Simulation summary

1. NdSeF [P4/nmm]: DFT (r2SCAN) total magnetic moment per atom 1.00 Bohr magnetons per atom
2. uranium copper nickel phosphide U₂CuNiP₄ [No. 115], superlattice with a 1 + 1 repeat: DFT (PBEsol) total magnetic moment per atom 0.39 Bohr magnetons per atom